amorphous mixed oxide of indium, gallium and zinc in the atomic proportions 10:1:1, O atom (bonded to 3 In and 1 Zn; 2.43 Å from the defect) at interstitial H (charge -1; as a hydroxyl; nearest metals In at 2.3 Å, Zn at 2.4 Å, In at 2.5 Å, In at 2.7 Å and In at 2.9 Å); LAK on r2SCAN geometries (remark: such values missed their lab check; a learned potential made the glass; it may ionize in a larger cell; metals trap two of the electrons, and in HSE06 such forms are almost never as stable as charge +1; includes a lasting rearrangement of the glass); ¹⁷O C_Q 2.71 MHz
amorphous In-Zn oxide (In:Zn = 1:3), O atom (bonded to 1 In and 3 Zn; 3.04 Å from the defect) at interstitial H (charge -1; as H on metal; nearest metals Zn at 1.6 Å, Zn at 1.7 Å, Zn at 2.7 Å, In at 2.9 Å and Zn at 3.2 Å); r2SCAN (remark: such values missed their lab check; a learned potential made the glass; usually not the lowest form at this charge; includes a lasting rearrangement of the glass); ¹⁷O C_Q -2.76 MHz; η_Q 0.55
Ho-substituted polar orthorhombic HfO2 with Ho on 6.25% of cation sites and 1.56% of the O sites vacant to compensate it, fully relaxed at zero stress, one Hf30Ho2O63 special quasirandom structure, uniform switching path that exchanges the polar and spacer layers; r2SCAN+rVV10 (remark: not checked against measurements); energy of the switched state referenced to the as-built state, dopants staying on the same sites 16.0 meV per formula unit; half of the polarisation reversal 2P_s along the c-axis 49.6 μC/cm2
amorphous In-Ga-Zn oxide (In:Ga:Zn = 1:3:6), O atom (bonded to 1 Ga and 2 Zn at 1.82 to 1.91 Å), defect-free, quenched sample 7; LAK on r2SCAN geometries (remark: such values missed their lab check; a learned potential made the glass); ¹⁷O C_Q 4.71 MHz
slab of Si(110) whose top-layer atoms are each capped with one H, etch step (*Si)(*SiH)2Si• + SF4(g) → (*Si)(*SiH)2SiF + SF3(g) (the dangling bond taking F from SF4), simulation cell of 1.25 nm²; transition-state theory on HSE06-D3(BJ)//r2SCAN+rVV10 with a CCSD(T) cluster correction (remark: this method missed its lab check on barriers; semilocal DFT tends to lower or remove radicals' barriers); log10 reaction rate (s⁻¹ per free site, from gas, 1 Torr, 25 °C) -5.3; log10 reaction rate (s⁻¹ per free site, from gas, 1 Torr, 250 °C) -2.2; log10 reaction rate (s⁻¹ per free site, from gas, 1 Torr, 600 °C) -0.4; log10 of the rate constant in s⁻¹ for reaction from the adsorbed state at 25 °C 4.6
the reaction AlCpCl* → AlCl* + (Cp)* on Al/Co-terminated CoAl(110); harmonic transition-state theory on r2SCAN+rVV10//rev-vdW-DF2 (remark: the same calculation in rev-vdW-DF2 missed its lab check on barriers; an adsorbate's ring lies on the surface, and has nearly left its metal; the slab's lower magnetic state isn't used); lg(k_fwd/s⁻¹) at 200 °C 7.1; lg(k_fwd/s⁻¹) at 300 °C 8.2; lg(k_fwd/s⁻¹) at 400 °C 9.0
HF-induced Si–O bond scission in Si(CH3)(OH)2–OSiH3 (low-k OSG cluster model) in water, no further explicit solvent waters, etchant at 1 M, associative pathway; DLPNO-CCSD(T)/CBS//B3LYP-D4 plus ωB97M-V/SMD solvation (remark: this method missed its lab check); Gibbs free energy of the reactant complex relative to the separated reactants at 25 °C 6.4 kJ mol⁻¹; Gibbs free energy of the first transition state (Si-F bond formation and H transfer) relative to the separated reactants at 25 °C 108.1 kJ mol⁻¹; relative Gibbs energy of the intermediate adduct (25 °C, separated reactants taken as zero) 57.0 kJ mol⁻¹; Gibbs free energy of TS2 (Si–O bond cleavage with H transfer) relative to the separated reactants at 25 °C 104.1 kJ mol⁻¹; relative free energy of the product complex (PC) at 25 °C, with the sum of the isolated reactants set to zero -8.5 kJ mol⁻¹
bare cubic TaN(100), distorted, surface Ta atom (bonded to 3 N, and to O of the adsorbate; 0.1 Å above the adsorbate-free surface's top heavy atom) beside adsorbed atomic O, coverage 0.65 per nm²; r2SCAN ΔSCF on r2SCAN+rVV10 geometries (remark: its lab check passed, but had no case like this; the thin slab distorts; the surface is metastable, as it has a lower form; a lower magnetic state wasn't used; the slab is probably too thin, so it may be 0.4 eV off; a bond of the surface opens); Ta 4f7/2 CLS relative to the substrate component 0.24 eV; ΔBE_initial(Ta 4f7/2) vs. substrate peak -0.14 eV; final-state term of ΔE_B(Ta 4f7/2) relative to the substrate peak 0.38 eV
N interstitial in an a-HfO2/a-SiO2 stack sandwiched between TiN(001) electrodes, with an excess of 1.7 O atoms per nm², in the electrode's outer plane at interface 2 (with the amorphous SiO2), 8.6×10¹³ per cm²; r2SCAN (remark: one site in one model; not checked against measurements); formation energy with E_F at the electrode Fermi level, relative to N2 molecules 1.36 eV
(0001)-oriented α-Al2O3 with a hydroxylated surface (15.3 bridging OH sites/nm²), band of the antisymmetric C-H stretch of CH3 bonded to Si (the lower in wavenumber of 2 such; 2 modes per cell) at the reacting site after the step O-H* + O-SiMe2(NMe2)* → (O)2SiMe2* + HNMe2 (earlier: SiMe2(NMe2)2 binds at O-H and loses NMe2 as HNMe2), in-plane cell area of 1.4 nm²; r2SCAN+rVV10 (remark: such values missed their lab check in r2SCAN+rVV10; the product may have lower forms); intensity-weighted mean harmonic frequency 3073 cm-1; anharmonic frequency (Morse estimate) 2946 cm-1; harmonic frequency with H replaced by D 2272 cm-1
zinc-blende InP in F-43m, C on P's site next to P on In's site, charge +1, C3v symmetry, local vibrational mode: the 7th highest of 8 found about its light atoms, in a phonon gap; r2SCAN (remark: its lab check passed, but had no case like this; further local modes may be missing); change in harmonic wavenumber when the defect's carbon-12 atom is replaced by carbon-13 -0.6 cm-1
β-Si3N4(0001) with 6.0 NH2 and 6.0 NH per nm², band of the N-H stretch of hydrogen-bonded NH2 bonded to Si (the higher in wavenumber of 2 such; one mode per cell) at the reacting site after the step N-Hf(NH2)(NMe2)2* + NH3 → N-Hf(NH2)2(NMe2)* + HNMe2 (earlier: Hf(NMe2)4 binds at N-H and loses NMe2 as HNMe2, then NH3 replaces the grafted group's NMe2 with NH2, releasing HNMe2), 1.5 nm² cell; PBEsol (remark: not checked against measurements; another conformer than in r2SCAN+rVV10; the product may have lower forms); infrared band strength per cell for out-of-plane polarisation 16 km/mol